Simulation summary

C8H6N2S6 (P21/c) (at 1.5 GPa) was studied in optB88-vdW, where its hole effective mass (harmonic mean over directions) equals 0.952 m₀.
Within r²SCAN+rVV10, Pt2 Se5 Te3 Zr2 (Pm, #6) (-0.8% [100] uniaxial strain) is found to have a first-shell Se bond distance (max.) of 2.799 angstrom and a mean transverse strain ε_trans of 0.195 %.
Within LDA, Mo1 Nb2 Re1 S8 (P3m1, #156) is found to have a magnetic moment per atom of 0.00 Bohr magnetons per atom.
Within PBEsol, In2 K1 O2 Tl1 (Cm, #8) is found to have a cell volume per atom of 21.8 Å^3/atom.